DFT results

We ran r2SCAN meta-GGA on Ba2UHfO6 [No. 225] and found that its magnetic moment per atom is 0.20 μB per atom.
We ran r2SCAN meta-GGA on Y2Cr2O7 [No. 227] and found that its calculated density is 5.34 g/cm³, its decomposition energy ΔEd (compound minus competing phases) is 40 meV atom⁻¹ and its cohesive energy per atom is 6.16 eV per atom.
When AgYS2 [No. 109] is calculated with DFT (PBE), the E_f is -1.33 eV per atom.
We ran HSE06 hybrid DFT on BaCa2F6 [No. 71] and found that its calculated bandgap energy is 8.87 eV.
When Cs2CrSnCl6 [No. 139] (u: 4.4, double counting: following, kelvin: 600) is calculated with PBEsol+DMFT at 600 K with U = 4.4 eV, paramagnetic, the band gap of the paramagnetic state from DMFT is 0.8 eV, the DMFT long-time local moment along one axis in the paramagnetic state, maximum over sites is 3.9 Bohr magnetons and the largest instantaneous local magnetic moment along one axis from DMFT is 3.99 Bohr magnetons.
When YFe8Si4 [No. 139] is calculated with r2SCAN meta-GGA, the magnetic moment per atom is 1.46 μB per atom.
When RbGeH3 [P21/m] is calculated with a fit to the RPA's screening (on r2SCAN's bands), the inverse screening radius is 1.12 Å⁻¹.
When Sr4Sn3VO12 [P21] is calculated with r2SCAN+U, the E_f is -2.65 eV per atom.